Simulation summary

[GGA-PBE] zinc-blende GaAs (space group F-43m), +2% biaxial strain in the (001) plane, other dimensions held: lowest q = 0 optical phonon frequency ν_opt (minus sign if imaginary) = 242.7 cm^-1